{"formula": "decomposition of chemisorbed or physisorbed SiCl3I to surface-bound SiCl2I and Cl on Co/Si-terminated CoSi(100)", "xc": "RPBE//rev-vdW-DF2", "remark": "not checked against measurements", "energy change of the surface reaction, each species adsorbed on its own [eV]": -1.32}
{"formula": "C2H5* → CH3CH* + H* on the N-terminated ε-TaN(10-11) surface", "xc": "r2SCAN+rVV10//rev-vdW-DF2", "remark": "not checked against measurements", "energy change of the surface reaction, each species adsorbed on its own [eV]": -0.52}